DFT results

With RPBE, we obtain for Pt_1 on clean NiAl(110) (non-reacted adsorption configuration) (remark: the same calculation in r2SCAN+rVV10 missed its lab check) a binding energy relative to the free atom (positive = bound) of 4.73 eV. With r²SCAN+rVV10, we obtain for Fe/Ge(100)-p(2×2) (single adatom, clean surface with buckled dimers) (any adsorbate–surface reaction included) (remark: this method missed its lab check; may include a change of the surface itself; an atom lies within the surface; it reacts with the surface, and a lower structure may well be missing) a binding energy relative to the free atom (positive = bound) of 4.16 eV. With rev-vdW-DF2, we obtain for a single Pt adatom on bare rutile TiO2(110) (non-reacted adsorption configuration) (remark: the same calculation in r2SCAN+rVV10 missed its lab check; the program warned about an electronic state; depends on the slab's thickness) a binding energy relative to the free atom (positive = bound) of 2.53 eV. Calculations on a single Pd adatom on β-Si3N4(10-10) with 4.5 NH2 and 4.5 NH per nm² (unreacted with the surface) with r²SCAN+rVV10 (remark: this method missed its lab check; may include a change of the surface itself) yield a binding energy relative to the free atom (positive = bound) of 1.88 eV.